DFT results

initially bare Si(100), with buckled dimers (p(2×2)), then modified (added HF: 6.8 per nm²), recoil ejection of SiF3 from the surface, kick along the outward normal to the group SiF3 as a whole, which has 1 Si-Si bond to the surface and whose Si lies 1.17 Å below the highest atom, 1.18 nm² cell at 0 K by HSE06 on r2SCAN geometries (remark: the same calculation in r2SCAN missed its lab check on differences between elements' cohesive energies) → energy to remove a neutral SiF3 fragment to infinity without any relaxation 3.12 eV